Computed values

Compound	System	Method	Remark	Result
low-cristobalite SiO2(101) (single-silanol coverage: 4.9 nm⁻²)	band of the antisymmetric C-H stretch of CH3 bonded to C (4 modes per cell) at the reacting site after the step O-HfCl3* + iPrOH → O-HfCl2(OiPr)* + HCl (earlier: HfCl4 binds at O-H and loses Cl as HCl), 1.6 nm² cell	r2SCAN+rVV10	such values missed their lab check in r2SCAN+rVV10; the product may have lower forms	ω_harm (lowest mode of the band) 3094 cm⁻¹; highest harmonic frequency in the band 3113 cm⁻¹
a-Si3N4 surface (4.3 NH2 nm⁻², 4.3 NH nm⁻²)	band of the antisymmetric C-H stretch of CH3 bonded to N (the 2nd highest in wavenumber of 3 such; 4 modes per cell) at the reacting site after the step N-H* + Hf(NMe2)4 → N-Hf(NMe2)3* + HNMe2, 1.2 nm² cell	r2SCAN+rVV10	such values missed their lab check in r2SCAN+rVV10; one small patch, and a learned potential made the glass; the product may have lower forms	ω_harm (lowest mode of the band) 3029 cm⁻¹; highest harmonic frequency in the band 3060 cm⁻¹; harmonic wavenumber ν̃ probed by a surface-normal electric field 3056 cm⁻¹; harmonic IR band position for light polarized parallel to the surface 3037 cm⁻¹
(2×1) reconstruction of clean Si(001)	band of the bend of SiH bonded to Ge and two Si (2 modes per cell) at the reacting site after the step SiHCl3(g) → SiCl3* + H* (at the two atoms of one dimer (bare Si and bare Ge)), 2.4 nm² cell	r2SCAN+rVV10	the product may have lower forms	ω_harm (lowest mode of the band) 601 cm⁻¹; highest harmonic frequency in the band 622 cm⁻¹